DFT results

Compound; System; Functional; Remark; E_B(O 1s) (adsorbate-free surface E_vac = 0, calibrated to one experimental line) [eV]; O 1s CLS relative to the substrate component [eV]; Initial-state component of the O 1s binding energy shift with respect to the substrate line [eV]; Screening component of the substrate-referenced oxygen 1s binding-energy shift [eV]
α-cristobalite SiO2(101) with 4.9 single silanols per nm²; "O atom (in C3H8O2V; bonded to C and V; accepting an H bond from O) of the adsorbed product of the step O-VO(OiPr)2* → O-VHO(OiPr)* + Me2C=O (earlier: VO(OiPr)3 binds at O-H and loses OiPr as iPrOH), coverage 0.61 per nm²"; r2SCAN ΔSCF on r2SCAN+rVV10 geometries; "its lab check passed, but had no case like this; the product may have lower forms"; 537.73; -0.24; 0.80; -1.04
bare amorphous HfO2; "surface O atom (bonded to H and 2 Hf; donating an H bond to O; 0.2 Å above the adsorbate-free surface's top heavy atom) beside reacted acetylacetone (enol) (split into C5H7O2 (on Hf) and H (on O)), coverage 0.84 per nm²"; r2SCAN ΔSCF on r2SCAN+rVV10 geometries; "its lab check passed, but had no case like this; one small patch, and a learned potential made the glass; other products may be lower"; 537.50; 1.90; 0.89; 1.01